First-principles data

| Crystal | Symmetry | System | Functional | Result |
|---|---|---|---|---|
| TlGeF3 | #11 | 2D slab, 1 layer | rev-vdW-DF2 | avg. NN distance rNN 2.066 Å; z_max − z_min of the atomic positions 5.201 Å; unit-cell edge length a 4.798 Å; b-axis lattice constant 5.869 Å |
| FeSi-type RuGe(001) | - | 4.8 Å film | PBEsol | avg. NN distance rNN 2.392 Å; distance between the top and bottom atomic planes of the slab 3.061 Å; shortest interatomic distance 2.389 Å |
| Sc2GaN3 | Immm | (010) surface, 6.7 Å film | PBEsol | avg. NN distance rNN 2.162 Å; distance between the top and bottom atomic planes of the slab 4.428 Å; shortest interatomic distance 2.099 Å |
| TiO2(B) | C2/m | (100) surface, 5.8 Å film | PBEsol | avg. NN distance rNN 1.836 Å; distance between the top and bottom atomic planes of the slab 4.080 Å; shortest interatomic distance 1.784 Å |
| AlCuRu(110) | #216 | 9.9 Å film | r2SCAN | avg. NN distance rNN 2.444 Å; distance between the top and bottom atomic planes of the slab 8.325 Å; shortest interatomic distance 2.403 Å |
| ReAgLiI6 | #146 | 2D slab, 1 layer | rev-vdW-DF2 | avg. NN distance rNN 2.793 Å; z_max − z_min of the atomic positions 3.231 Å; unit-cell edge length a 7.190 Å |
| InSc2N3(001) | #71 | 14.5 Å film | PBE | avg. NN distance rNN 2.189 Å; distance between the top and bottom atomic planes of the slab 12.98 Å; shortest interatomic distance 2.130 Å |
| TiN (titanium nitride) | #194 | (10-10) surface plane, 7.6 Å film | PBEsol | avg. NN distance rNN 2.049 Å; distance between the top and bottom atomic planes of the slab 6.208 Å; shortest interatomic distance 2.011 Å |